[rev-vdW-DF2] Ni(cyclo[CCHCHCHCH])(CH2CHCH2) adsorbed on Al-terminated NiAl(100) (remark: an adsorbate's ring lies on the surface, and has nearly left its metal): shortest bond from adsorbate Ni to surface Al = 2.40 Å, shortest bond from adsorbate Ni to surface Ni = 2.67 Å, shortest bond from adsorbate C to surface Al = 2.29 Å, longest Ni-C bond length within the adsorbate = 2.19 Å, longest C-C bond length within the adsorbate = 1.45 Å